When diamond-structure Si (Fd-3m) in which B replaces 0.463% of the atoms (N_B = 2.3×10²⁰ cm⁻³) (non-SOC calculation, ordered array of neutral impurities, host at its undoped r2SCAN lattice constants) is calculated with TASK on r²SCAN geometries (remark: not checked against measurements), the folding-corrected band slope dE/dk at the Fermi surface relative to the undoped band's is 0.99, the Fermi-surface spectral weight of the unfolded band is 99 %, the B character of the band at the Fermi surface is 0.9 % and the percentage contribution of the replaced atom to the undoped band at the Fermi level is 0.5 %.